First-principles data

When monoclinic gallium(III) sulfide in Cc, monoclinic is calculated with r2SCAN, the G is 27 GPa and the elastic modulus (E) is 65 GPa.
When C4 Hf3 Zr1 in Pm-3m, cubic is calculated with r2SCAN, the G is 189 GPa and the elastic modulus (E) is 449 GPa.
We ran r2SCAN on Ti2CdC MAX phase and found that its G is 69 GPa and its elastic modulus (E) is 174 GPa.
When RbUO3 in Pm-3m is calculated with r2SCAN, the G is 75 GPa and the elastic modulus (E) is 193 GPa.
We ran r2SCAN on Cu2GaS3 in Cc and found that its G is 32 GPa and its elastic modulus (E) is 85 GPa.
We ran r2SCAN on silver selenide (Ag2Se) in Pnma, orthorhombic and found that its G is 15 GPa and its elastic modulus (E) is 42 GPa.
When La1 N4 P1 Zn2 in I-42m, tetragonal is calculated with r²SCAN+rVV10, the G is 82 GPa and the elastic modulus (E) is 213 GPa.
We ran r2SCAN on CoPt4 in I4/mmm and found that its G is 84 GPa and its elastic modulus (E) is 226 GPa.
When Al2 H6 O7 Rb2 in Aea2, orthorhombic is calculated with r2SCAN, the G is 16 GPa and the elastic modulus (E) is 42 GPa.
When As1 Ca2 I1 in R-3m, rhombohedral is calculated with r2SCAN, the G is 22 GPa and the elastic modulus (E) is 53 GPa.
When Ti8C3N2 in R-3m is calculated with r2SCAN, the G is 110 GPa and the elastic modulus (E) is 276 GPa.
When SiO2 in C2/m is calculated with r2SCAN, the G is 19 GPa and the elastic modulus (E) is 50 GPa. In experiments on SiO2 (amorphous), the shear modulus is 30 GPa and the Young's modulus is 73.1 GPa (293 K).
We ran r2SCAN on C2 Mo1 Y1 in Pnma, orthorhombic and found that its G is 112 GPa and its elastic modulus (E) is 284 GPa.
When O1 Sb2 Sr4 in I4/mmm, tetragonal is calculated with r²SCAN+rVV10, the G is 17 GPa and the elastic modulus (E) is 45 GPa.
When Ga1 N2 Ti3 in P6_3/mmc, hexagonal is calculated with r2SCAN, the G is 127 GPa and the elastic modulus (E) is 314 GPa.
When Ga1 Rh5 Zr2 in P4/mmm, tetragonal is calculated with r2SCAN, the G is 97 GPa and the elastic modulus (E) is 253 GPa.
We ran r2SCAN on Ba1 La1 Sn1 in I4/mmm, tetragonal and found that its G is 18 GPa and its elastic modulus (E) is 46 GPa.
When Ba1 Br6 Sn2 in P-31m, trigonal is calculated with r2SCAN, the G is 6 GPa and the elastic modulus (E) is 16 GPa.
We ran r²SCAN+U on double perovskite barium magnesium tungstate in Fm-3m, cubic and found that its G is 82 GPa and its elastic modulus (E) is 205 GPa.
When Th2Tc2C3 in C2/m is calculated with r2SCAN, the G is 81 GPa and the elastic modulus (E) is 208 GPa.
When Fe3 Mn1 Ta2 in P6_3/mmc, hexagonal is calculated with r2SCAN, the G is 103 GPa and the elastic modulus (E) is 261 GPa.
When magnesium chromate (MgCrO4) in Cmcm, orthorhombic is calculated with r2SCAN, the G is 48 GPa and the elastic modulus (E) is 118 GPa.
When Fe3 Si1 Zr2 in P6_3/mmc, hexagonal is calculated with r2SCAN, the G is 100 GPa and the elastic modulus (E) is 245 GPa.
When quadruple perovskite LaCu3Ru4O12 is calculated with r2SCAN, the G is 91 GPa and the elastic modulus (E) is 241 GPa.